Computed values

| compound | space group | system | theory | remark | calculated energy gap [eV] | observed |
|---|---|---|---|---|---|---|
| monoclinic BaS₄SrTi | P2₁/m, #11 | - | PBEsol0 | - | 3.85 | - |
| HfSn3O8 | Cmmm | - | PBE0@PBE | - | 4.40 | - |
| α-PbO2 | Pbcn | at 6 GPa | HSE06 | - | 0.46 | PbO2 (β, P42/mnm) at ambient pressure: optical gap = 1.7 eV |
| NiAs-type BeSe | - | at p = 8 GPa | GLLB-SC | - | 1.01 | BeSe (adamantine, F-43m) at ambient pressure: band gap = 4.3 eV (300 K) |
| LiCN | Pmmn | - | HSE06 | - | 5.83 | - |
| monoclinic C₄H₉PO₄Se | Pc, #7 | at p = 2 GPa | GW (G₀W₀@HSE06) | - | 6.74 | - |
| orthorhombic GeMoSi₂Ti₄ | Imm2, #44 | (001)-plane biaxial strain: +2.4%, cell clamped out of plane | OFR2 | - | 0.00 | - |
| orthorhombic Mg₂O₃Pd | Immm, #71 | +6.75% shear deformation between [100] and [010] | r2SCAN | - | 0.00 | - |
| CH3Cl3Sn | Pnma | +3.6% shear strain between [001] and [010] | HSE06+D3(BJ) | - | 5.12 | - |
| triclinic Ge₂HfO₈Si | P1̄, #2 | P1̄ atomic arrangement with 50% mixed pairs | HSE06 | - | 4.36 | - |
| trigonal AsBaMoO₆ | P3̄1c, #163 | - | LDA | - | 0.00 | - |
| C6F8O4 | P-1 | -1.5% uniaxial strain along [100] | HSE06+D3 | - | 4.39 | - |
| rhombohedral AlAuSe₂ | R3m, #160 | - | r2SCAN | - | 0.00 | - |
| trigonal GeSi₃Sn₄ | P3m1, #156 | biaxially strained by -0.75% in the (0001) plane | HSE06 | - | 0.82 | - |
| trigonal GeSi₅ | P3m1, #156 | [112̄0] axis strained uniaxially by +1.2% | PBEsol | doubtful: the gap is so narrow that the bands may be crossed or inverted | 0.03 | - |
| Ti4Mn3Pd | P4/mmm | -0.8% uniaxial strain along [110] | PBEsol | - | 0.00 | - |
| orthorhombic CdLa₂O₄ | Cmce, #64 | at the lattice parameters of La₂CuO₄ | r²SCAN-L | - | 1.18 | - |
| rhombohedral BSbSe | R3̄m, #166 | biaxially strained by +4.5% in the (0001) plane | r2SCAN | - | 0.00 | - |
| tetragonal GeHfNi₄Zn₂ | P4/mmm, #123 | - | HSE06 | - | 0.00 | - |
| tetragonal GeLi₂RaSe₄ | I4̄2m, #121 | - | sX-LDA | - | 1.96 | - |
| rhombohedral Cr₂GaO₆V | R3, #146 | - | HSE06 | not the ground state | 3.16 | - |
| orthorhombic Ca₂Cr₃Ni₃P₆Sr | F222, #22 | - | HSE06 | - | 0.00 | - |
| Mg4ZnSeTe4 | I-4m2 | - | HSE06 | - | 2.75 | - |
| YNi2Mg3 | P6/mmm | - | HSE03 | - | 0.00 | - |
| C3Te2 | Cmce | at 2 GPa | rev-vdW-DF2 | - | 0.00 | - |
| orthorhombic Au₃Cu₂Ge | Cmmm, #65 | at the lattice parameters of Cu₂Au₃Sn | HSE06 | - | 0.00 | - |
| triclinic C₁₀H₁₀O₄Te₂ | P1̄, #2 | at p = 1.5 GPa | DD-r²SCANH | - | 4.20 | - |
| trigonal C₄SiTa₂Ti | P3m1, #156 | biaxially strained by -2% in the (101̄0) plane | r2SCAN | - | 0.00 | - |
| rhombohedral Ge₃Se₂SnTe₂ | R3m, #160 | [11̄00] axis strained uniaxially by -0.75% | HSE06 | - | 0.57 | - |
| wadsleyite (Mg₂O₄Si) | - | biaxially strained by +1.2% in the (001) plane | PBEsol | - | 4.48 | unstrained Mg2O4Si (forsterite, Pnma): band gap = 8.7 eV (300 K, normal-incidence specular reflectance) |
| rhombohedral C₇Nb₂Ta₃V₂ | R3m, #160 | [0001] axis strained uniaxially by +2.4% | PBEsol | - | 0.00 | - |
| hexagonal Rh₃V | P6₃/mmc, #194 | at the lattice parameters of VCu₃ | r2SCAN | - | 0.00 | - |